Simulation summary

Calculations on Sn3ZnO4 (Fmm2, no. 42) with PBE+D3(BJ) yield a mean electron effective mass of 0.32 m_e.
With GGA-PBEsol, we obtain for Li7TaO6 (R3) (+1.5% biaxial strain in the (0001) plane, other dimensions held) (remark: doubtful: the differences between the cells may be largely numerical noise or rounding) a mean electron effective mass of 2.38 m_e.